Simulation summary

compound, symmetry, method, result
SrRuO3, R-3c, r2SCAN, absolute value of the nuclear quadrupole coupling constant of ruthenium 9.77 MHz; highest Ru NQR frequency 2.93 MHz; zz component of the O electric-field-gradient tensor in its principal axis system 10.1 ×10²¹ V/m²; O quadrupolar asymmetry parameter ηQ 0.02; absolute value of the nuclear quadrupole coupling constant of oxygen 6.25 MHz; highest O NQR frequency 1.87 MHz
Ba2SrNbO6, P21/c, r2SCAN, absolute value of the nuclear quadrupole coupling constant of strontium 17.8 MHz; highest Sr NQR frequency 2.85 MHz; zz component of the Nb electric-field-gradient tensor in its principal axis system -1.83 ×10²¹ V/m²; Nb quadrupolar asymmetry parameter ηQ 0.85; absolute value of the nuclear quadrupole coupling constant of niobium 14.2 MHz; highest Nb NQR frequency 2.22 MHz
Nb2VFe3, R-3m, r2SCAN, absolute value of the nuclear quadrupole coupling constant of vanadium 2.02 MHz; highest V NQR frequency 0.434 MHz; zz component of the Fe electric-field-gradient tensor in its principal axis system -2.93 ×10²¹ V/m²; Fe quadrupolar asymmetry parameter ηQ 0.14
MgNb₂Pt₉, P4/mmm, r2SCAN, absolute value of the nuclear quadrupole coupling constant of niobium 4.65 MHz; highest Nb NQR frequency 0.776 MHz
Ti3Pt4Bi2Sb2, I-42m, r2SCAN, absolute value of the nuclear quadrupole coupling constant of antimony 114 MHz; highest Sb NQR frequency 34.2 MHz
AgPb(BF₄)F₂, P1, r2SCAN+rVV10, absolute value of the nuclear quadrupole coupling constant of boron 0.035 MHz; highest B NQR frequency 0.018 MHz
NiRu₂PtAl₄, R-3m, r2SCAN, absolute value of the nuclear quadrupole coupling constant of ruthenium 1.28 MHz; highest Ru NQR frequency 0.385 MHz
rhombohedral CsGeCl₃, R3m, r2SCAN+rVV10, absolute value of the nuclear quadrupole coupling constant of germanium 28.2 MHz; highest Ge NQR frequency 4.70 MHz; zz component of the Cl electric-field-gradient tensor in its principal axis system 12.9 ×10²¹ V/m²; Cl quadrupolar asymmetry parameter ηQ 0.01; absolute value of the nuclear quadrupole coupling constant of chlorine 25.5 MHz; highest Cl NQR frequency 12.7 MHz
Zr₂NbTe₄, C2/m, r2SCAN+rVV10, absolute value of the nuclear quadrupole coupling constant of niobium 25.5 MHz; highest Nb NQR frequency 3.91 MHz
Sr2NbMoO6, Fm-3m, r2SCAN+U, absolute value of the nuclear quadrupole coupling constant of niobium 1.77 MHz; highest Nb NQR frequency 0.295 MHz; zz component of the Mo electric-field-gradient tensor in its principal axis system -0.07 ×10²¹ V/m²; Mo quadrupolar asymmetry parameter ηQ 0.00; absolute value of the nuclear quadrupole coupling constant of molybdenum 0.037 MHz; highest Mo NQR frequency 0.011 MHz
C6H10NNaO9S, P-1, r2SCAN+rVV10, absolute value of the nuclear quadrupole coupling constant of nitrogen 1.07 MHz; highest N NQR frequency 0.899 MHz; zz component of the S electric-field-gradient tensor in its principal axis system 1.77 ×10²¹ V/m²; S quadrupolar asymmetry parameter ηQ 0.49; absolute value of the nuclear quadrupole coupling constant of sulfur 2.97 MHz; highest S NQR frequency 1.55 MHz
CrNiRh₂, I4/mmm, r2SCAN, absolute value of the nuclear quadrupole coupling constant of nickel 6.91 MHz; highest Ni NQR frequency 3.60 MHz; zz component of the Rh electric-field-gradient tensor in its principal axis system 1.57 ×10²¹ V/m²; Rh quadrupolar asymmetry parameter ηQ 0.22
C₅H₅BrCuN₃O₂, P2₁/c, r2SCAN+rVV10, absolute value of the nuclear quadrupole coupling constant of bromine 125 MHz; highest Br NQR frequency 68.1 MHz
Cs2Rb3CuSb2, R-3m, r2SCAN+rVV10, absolute value of the nuclear quadrupole coupling constant of copper 47.5 MHz; highest Cu NQR frequency 23.8 MHz; zz component of the Sb electric-field-gradient tensor in its principal axis system 1.59 ×10²¹ V/m²; Sb quadrupolar asymmetry parameter ηQ 0.00; absolute value of the nuclear quadrupole coupling constant of antimony 20.9 MHz; highest Sb NQR frequency 6.28 MHz
HfTaAlC, P-6m2, r2SCAN, absolute value of the nuclear quadrupole coupling constant of tantalum 578 MHz; highest Ta NQR frequency 124 MHz; zz component of the C electric-field-gradient tensor in its principal axis system 0.13 ×10²¹ V/m²; C quadrupolar asymmetry parameter ηQ 0.00
In₂CrF₆, C2/m, r2SCAN+U+rVV10, absolute value of the nuclear quadrupole coupling constant of chromium 1.71 MHz; highest Cr NQR frequency 0.911 MHz
Rb₂Ga₂O(OH)₆, Aea2, r2SCAN, absolute value of the nuclear quadrupole coupling constant of gallium 12.7 MHz; highest Ga NQR frequency 6.73 MHz
Ba₄Pd₂Au, I-42d, r2SCAN, absolute value of the nuclear quadrupole coupling constant of palladium 86.9 MHz; highest Pd NQR frequency 25.2 MHz
KZn(HSO₄)(SO₄)·2H₂O, P1, r2SCAN, absolute value of the nuclear quadrupole coupling constant of zinc 3.01 MHz; highest Zn NQR frequency 0.800 MHz
RbMnUTe₃, P2₁/m, r2SCAN+rVV10, absolute value of the nuclear quadrupole coupling constant of manganese 14.6 MHz; highest Mn NQR frequency 4.19 MHz
NaMgSbTe3, P21/m, r2SCAN+rVV10, absolute value of the nuclear quadrupole coupling constant of magnesium 1.97 MHz; highest Mg NQR frequency 0.542 MHz; zz component of the Sb electric-field-gradient tensor in its principal axis system -8.44 ×10²¹ V/m²; Sb quadrupolar asymmetry parameter ηQ 0.08; absolute value of the nuclear quadrupole coupling constant of antimony 111 MHz; highest Sb NQR frequency 33.2 MHz
MgNi₄P₃, P4/mmm, r2SCAN, absolute value of the nuclear quadrupole coupling constant of nickel 12.6 MHz; highest Ni NQR frequency 6.67 MHz
SrMnS₂, P2₁/c, r2SCAN, absolute value of the nuclear quadrupole coupling constant of manganese 17.0 MHz; highest Mn NQR frequency 5.03 MHz
Ta₄NbV, C2/m, r2SCAN, absolute value of the nuclear quadrupole coupling constant of vanadium 1.14 MHz; highest V NQR frequency 0.233 MHz
Nb₃AuGa, P2₁3, r2SCAN, absolute value of the nuclear quadrupole coupling constant of gallium 15.7 MHz; highest Ga NQR frequency 7.85 MHz
La2Co2Al, Cmmm, r2SCAN, absolute value of the nuclear quadrupole coupling constant of cobalt 35.2 MHz; highest Co NQR frequency 7.43 MHz; zz component of the Al electric-field-gradient tensor in its principal axis system -1.43 ×10²¹ V/m²; Al quadrupolar asymmetry parameter ηQ 0.82; absolute value of the nuclear quadrupole coupling constant of aluminum 5.06 MHz; highest Al NQR frequency 1.38 MHz
NbNiGe2, P4/nmm, r2SCAN, absolute value of the nuclear quadrupole coupling constant of nickel 6.99 MHz; highest Ni NQR frequency 3.50 MHz
LuCu3S3, R-3, r2SCAN, absolute value of the nuclear quadrupole coupling constant of copper 6.30 MHz; highest Cu NQR frequency 3.36 MHz; zz component of the S electric-field-gradient tensor in its principal axis system 1.02 ×10²¹ V/m²; S quadrupolar asymmetry parameter ηQ 0.12; absolute value of the nuclear quadrupole coupling constant of sulfur 1.72 MHz; highest S NQR frequency 0.862 MHz
Mg₄NiBi, Immm, r2SCAN, absolute value of the nuclear quadrupole coupling constant of bismuth 276 MHz; highest Bi NQR frequency 45.2 MHz
BaPt₂Cu, R-3m, r2SCAN, absolute value of the nuclear quadrupole coupling constant of copper 25.1 MHz; highest Cu NQR frequency 12.6 MHz
NaBaScF₆, P-31c, r2SCAN, absolute value of the nuclear quadrupole coupling constant of barium 16.1 MHz; highest Ba NQR frequency 8.04 MHz; zz component of the Sc electric-field-gradient tensor in its principal axis system 0.44 ×10²¹ V/m²; Sc quadrupolar asymmetry parameter ηQ 0.00; absolute value of the nuclear quadrupole coupling constant of scandium 2.37 MHz; highest Sc NQR frequency 0.507 MHz
MgNiGe₂, Cmcm, r2SCAN, absolute value of the nuclear quadrupole coupling constant of nickel 1.78 MHz; highest Ni NQR frequency 0.900 MHz; zz component of the Ge electric-field-gradient tensor in its principal axis system 7.88 ×10²¹ V/m²; Ge quadrupolar asymmetry parameter ηQ 0.05; absolute value of the nuclear quadrupole coupling constant of germanium 37.3 MHz; highest Ge NQR frequency 6.22 MHz